First-principles data

## corundum-type Ga2O3, Y at the Ga position (YGa)
DD-RSH-CAM results
remark: this charge state isn't settled
distance from the Y atom to its nearest neighbour, O (charge +2): 2.05 Å
displacement of the Y atom from the lattice site (charge +2): 0.39 Å